Computed values

non-crystalline SiO2 carrying 4.1 OH per nm² of surface, surface O atom (bonded to Si, and to Al of the adsorbate; 0.4 Å below the adsorbate-free surface's top heavy atom) beside reacted Al(NMe2)3 (turned into C6H20AlN3 (with H2 from the slab, on O)), adsorbate coverage of 0.69 per nm² by HSE06 ΔSCF on r2SCAN+rVV10 geometries (remark: its lab check passed, but had no case like this; one small patch, and a learned potential made the glass; the surface is metastable, as it has a lower form; other products may be lower) => EB(O 1s) (adsorbate-free surface E_vac = 0, calibrated to one experimental line) 537.25 eV, O 1s chemical shift referenced to the substrate's own O 1s line -0.92 eV
hydroxylated monoclinic HfO2(001), with 7.6 bridging OH per nm², surface O atom (bonded to 4 Hf; 2.8 Å below the surface's top heavy atom; one of 8 alike) by r2SCAN ΔSCF on r2SCAN+rVV10 geometries (remark: its lab check passed, but had no case like this) => O 1s BE (vs. E_vac, one-point calibration to experiment) 535.68 eV, O 1s chemical shift referenced to the substrate's own O 1s line 0.38 eV, O 1s core-level shift excluding final-state screening, relative to the same line of the substrate 0.28 eV, O 1s final-state shift vs. the substrate line 0.10 eV
bare α-Al2O3(0001), surface O atom (bonded to 5 Al; 2.2 Å below the adsorbate-free surface's top heavy atom; one of 3 alike) beside reacted SiH3Cl (split into SiH3 (on O) and Cl (on Al)), coverage 0.73 per nm² by r2SCAN ΔSCF on r2SCAN+rVV10 geometries (remark: its lab check passed, but had no case like this; other products may be lower) => EB(O 1s) (adsorbate-free surface E_vac = 0, calibrated to one experimental line) 535.86 eV, O 1s chemical shift referenced to the substrate's own O 1s line 0.52 eV, O 1s core-level shift excluding final-state screening, relative to the same line of the substrate 0.55 eV, O 1s final-state shift vs. the substrate line -0.03 eV
bare amorphous InGaZnO4, surface O atom (bonded to Zn and 2 Ga; 0.9 Å below the surface's top heavy atom) by HSE06 ΔSCF on r2SCAN+rVV10 geometries (remark: its lab check passed, but had no case like this; one small patch, and a learned potential made the glass) => O 1s BE (vs. E_vac, one-point calibration to experiment) 537.16 eV, O 1s chemical shift referenced to the substrate's own O 1s line 1.12 eV